DFT results

## (100)-oriented PbAu$_2$Ca$_2$ surface (No. 127), slab thickness = 11.9 Å
PET-OMat-S (machine-learned potential) results
γ$_{surf}$: 0.69 J m-2

## GeSn5N8 (Pm)
HSE06@PBE results
computed energy band gap: 1.41 eV